DFT results

With rev-vdW-DF2, we obtain for C2H5 adsorbed on Al-terminated θ-CuAl2(001) precovered with 10.9 N per nm² (1.46 nm² cell) (remark: the surface itself rearranges; may include a further rebuilding of the surface) a d(C_ads–Al_surf), shortest of 2.00 angstrom, a maximum C–H bond distance in the adsorbate of 1.11 angstrom and a length of the C–C bond in the adsorbed state of 1.54 angstrom.

Calculations on CH3C(CH)CH adsorbed on the Al/Ni-terminated NiAl(110) surface with rev-vdW-DF2 yield a d(C_ads–Al_surf), shortest of 1.98 angstrom, a d(C_ads–Ni_surf), shortest of 2.08 angstrom, a maximum C–H bond distance in the adsorbate of 1.11 angstrom and a r_max(C–C), adsorbate-internal bonds of 1.51 angstrom.

With rev-vdW-DF2, we obtain for CH3C(CH2)CH3 adsorbed on Al-terminated RuAl(100) a d(C_ads–Al_surf), shortest of 2.03 angstrom and a r_max(C–C), adsorbate-internal bonds of 1.56 angstrom.